Formula	Space group	Case	Method	Mean distance to the nearest neighbour [Å]	Distance between the film's outermost nuclei [Å]	Shortest distance between two atoms [Å]
pyrite-type SnO2	Pa-3	(001) surface, 7.7 Å film	DFT-PBEsol	2.014	6.823	1.970